compound  symmetry  method  ⟨d⟩ from the C site to its 4 NNs [Å]
HfCSi4N8  Pm  PBEsol  1.592
SiC  C2/c  r2SCAN  1.787
SnC2O6  C2  PBEsol  1.396
SnGe6C  Pm  PBE  2.187
Ge3C  P2/m  PBE  1.998